Computed values

## Cu(111) (clean surface), ordered monolayer of the phosphonic acid C4H11O3P (R-PO(OH)2 → RPO3H* + ½ H2, R = butyl), 3.64 molecules per square nanometre, with 1 in the computational cell
rev-vdW-DF2 results
remark: not checked against measurements
energy of reaction per attached molecule starting from the unfunctionalised substrate and the gas (negative if downhill): -1.55 eV
ΔE_rxn per unit area (vs uncoated surface + gas, negative if exothermic): -5.7 eV/nm²
bare-substrate work function: 5.07 eV

## pristine α-Al2O3(0001), ordered monolayer of the alcohol C4H10O (R-OH → RO* + H*, R = butyl, H* on a surface anion), 5.11 molecules per square nanometre, with 1 in the computational cell
r2SCAN+rVV10 on rev-vdW-DF2 geometries results
remark: not checked against measurements
energy of reaction per attached molecule starting from the unfunctionalised substrate and the gas (negative if downhill): -2.04 eV

## clean monoclinic HfO2(001), ordered monolayer of the phosphonic acid C11H25O4P (R-PO(OH)2 → RPO3H* + H*, R = 11-hydroxyundecyl, H* on a surface anion), 2.53 molecules per square nanometre, with 2 in the computational cell
BEEF-vdW on rev-vdW-DF2 geometries results
remark: not checked against measurements; protons moved, so the layer isn't quite the equation's product; includes a rearrangement of the surface
energy of reaction per attached molecule starting from the unfunctionalised substrate and the gas (negative if downhill): -3.49 eV

## Mo(110) (clean surface), ordered monolayer of the carboxylic acid C5H10O2 (R-COOH → RCOO* + ½ H2, R = butyl), 4.77 molecules per square nanometre, with 1 in the computational cell
optB88-vdW on rev-vdW-DF2 geometries results
remark: not checked against measurements; a carboxylate has bent over, and binds through its carbon too
energy of reaction per attached molecule starting from the unfunctionalised substrate and the gas (negative if downhill): -2.71 eV

## bare TiN(100) surface, ordered monolayer of the sulfonic acid C12H26O3S (R-SO3H → RSO3* + ½ H2, R = dodecyl), 3.74 molecules per square nanometre, with 1 in the computational cell
BEEF-vdW on rev-vdW-DF2 geometries results
remark: not checked against measurements
energy of reaction per attached molecule starting from the unfunctionalised substrate and the gas (negative if downhill): -2.81 eV
bare-substrate work function: 3.15 eV

## bare Ru(0001), ordered monolayer of the thiol C10H5F17S (R-SH → RS* + ½ H2, R = 1H,1H,2H,2H-perfluorodecyl), 2.27 molecules per nm², 1 per cell
rev-vdW-DF2 results
remark: not checked against measurements
energy of reaction per attached molecule starting from the unfunctionalised substrate and the gas (negative if downhill): -2.81 eV
ΔE_rxn per unit area (vs uncoated surface + gas, negative if exothermic): -6.4 eV/nm²
bare-substrate work function: 5.34 eV

## W(110) (clean surface), ordered monolayer of the thiol C7H8S (R-SH → RS* + ½ H2, R = benzyl), 3.54 molecules per square nanometre, with 1 in the computational cell
optB88-vdW on rev-vdW-DF2 geometries results
remark: not checked against measurements
energy of reaction per attached molecule starting from the unfunctionalised substrate and the gas (negative if downhill): -2.95 eV